Simulation summary

single Al impurity in phosphosilicate glass at 1 P : 8 Si, charge +1, Fermi level at mid-gap, mean over cells' lowest sites
functional: r²SCAN
remark: not checked against measurements; the glass is a bond-switching model
insertion energy relative to bulk Al: -1.72 eV
solution energy relative to a free aluminum atom: -5.30 eV

TiSi2 (Fddd), F trapped at a vacancy of Ti, F next to 1 Si and 1 Ti, including the vacancy's formation, F taken from HF with release of H2, removed Ti referred to the pure element
functional: r²SCAN
remark: not checked against measurements
energy of solution ΔE_sol (ZPE not included): 5.02 eV
zero-point-corrected energy of solution ΔE_sol: 4.96 eV

non-crystalline SiO₂, one CO2 molecule, at one cell's lowest site, centred 2.98 Å from the nearest atom of the undisturbed glass, closest contact O to O 2.85 Å
functional: r2SCAN on r2SCAN+rVV10 geometries
remark: not checked against measurements; a learned potential made the glass
ΔE_sol (free gas → dissolved state, negative if exothermic): -0.12 eV

interstitial metal impurity, Mo, in hydrogenated amorphous Si with 10 at.% H, charge +2, Fermi level at mid-gap, mean over cells' lowest sites
functional: r2SCAN+rVV10 on r2SCAN geometries
remark: not checked against measurements; a learned potential made the glass; charge or spin leaves the guest in some cells; the glass settled further in some cells
insertion energy relative to bulk Mo: 1.01 eV
solution energy relative to a free molybdenum atom: -4.98 eV